Simulation summary

[rVV10] monoclinic CuF3 (C2/m, no. 12) (remark: without LO-TO splitting): top optical phonon = 472 cm-1
[DFT (PBEsol)] Y4AsSbBi2 (P2/m), on the lattice of Sc4AsSbBi2 (remark: without LO-TO splitting): top optical phonon = 238 cm-1
[DFT (PBEsol)] tetragonal Nb5Fe (P4/mmm, no. 123), +1.6% isotropic strain within the (001) plane (remark: without LO-TO splitting): top optical phonon = 235 cm-1
[r2SCAN meta-GGA] orthorhombic Ti3SeS (Cmcm, no. 63), cell parameters taken from Zr3SeS (remark: without LO-TO splitting): top optical phonon = 381 cm-1